Computed values

With RPBE on r2SCAN geometries, we obtain for an In atom dissolved interstitially in amorphous Ru70Ta30 (relaxed from the largest voids, site-averaged) (remark: not checked against measurements; a learned potential made the glass; other atoms move most in some hops) a transition-state solution energy for the easiest hop, relative to bulk indium of 2.39 eV.

Calculations on an Bi atom dissolved interstitially in amorphous Ru50Ta50 (relaxed from the largest voids, site-averaged) with r²SCAN (remark: not checked against measurements; a learned potential made the glass; some hops don't start from their lowest state) yield a transition-state solution energy for the easiest hop, relative to bulk bismuth of 3.43 eV.

With RPBE on r2SCAN geometries, we obtain for an extra Ga atom in amorphous Ru70Ta30 (relaxed from the largest voids, mean over sites) (remark: not checked against measurements; a learned potential made the glass; other atoms move most in some hops) a transition-state solution energy for the easiest hop, relative to bulk gallium of 1.05 eV.

Calculations on an extra Ni atom in amorphous Ni50Ta50 (relaxed from the largest voids, mean over sites) with r²SCAN (remark: not checked against measurements; a learned potential made the glass; other atoms move most in some hops) yield a transition-state solution energy for the easiest hop, relative to bulk nickel of 1.34 eV.

With PBEsol on r2SCAN geometries, we obtain for an Cu atom dissolved interstitially in amorphous TiN (relaxed from the largest voids, site-averaged) (remark: the same calculation in r2SCAN missed its lab check; a learned potential made the glass; an estimate, as the glass settled further at some sites; single hops understate the barrier to diffusion) a transition-state solution energy for the easiest hop, relative to bulk copper of 2.28 eV.

Calculations on an Hf atom dissolved interstitially in amorphous Ni50Ta50 (relaxed from the largest voids, site-averaged) with RPBE on r2SCAN geometries (remark: not checked against measurements; a learned potential made the glass; other atoms move most in some hops) yield a transition-state solution energy for the easiest hop, relative to bulk hafnium of 1.95 eV.

With r²SCAN, we obtain for an extra Mg atom in amorphous Ru72B28 (relaxed from the largest voids, mean over sites) (remark: not checked against measurements; a learned potential made the glass; other atoms move most in some hops) a transition-state solution energy for the easiest hop, relative to bulk magnesium of 2.76 eV.

With r²SCAN, we obtain for an extra Sn atom in amorphous Ti37Al27C36 (relaxed from the largest voids, mean over sites) (remark: this method missed its lab check; a learned potential made the glass; other atoms move most in some hops; an estimate, as the glass settled further at some sites; some hops don't start from their lowest state; single hops understate the barrier to diffusion) a transition-state solution energy for the easiest hop, relative to bulk tin of 2.65 eV.

With RPBE on r2SCAN geometries, we obtain for an Sb atom dissolved interstitially in amorphous Ti37Al27C36 (relaxed from the largest voids, site-averaged) (remark: the same calculation in r2SCAN missed its lab check; a learned potential made the glass; other atoms move most in some hops; an estimate, as the glass settled further at some sites; single hops understate the barrier to diffusion) a transition-state solution energy for the easiest hop, relative to bulk antimony of 2.81 eV.

With PBEsol on r2SCAN geometries, we obtain for an Au atom dissolved interstitially in amorphous Ru72B28 (relaxed from the largest voids, site-averaged) (remark: not checked against measurements; a learned potential made the glass; some hops end in hardly any well) a transition-state solution energy for the easiest hop, relative to bulk gold of 4.34 eV.

Calculations on an Li atom dissolved interstitially in amorphous Ru50Ti50 (relaxed from the largest voids, site-averaged) with PBEsol on r2SCAN geometries (remark: not checked against measurements; a learned potential made the glass; some hops don't start from their lowest state) yield a transition-state solution energy for the easiest hop, relative to bulk lithium of 1.37 eV.

With PBEsol on r2SCAN geometries, we obtain for an Bi atom dissolved interstitially in amorphous Ti37Al27C36 (relaxed from the largest voids, site-averaged) (remark: the same calculation in r2SCAN missed its lab check; a learned potential made the glass; other atoms move most in some hops; an estimate, as the glass settled further at some sites; single hops understate the barrier to diffusion) a transition-state solution energy for the easiest hop, relative to bulk bismuth of 3.09 eV.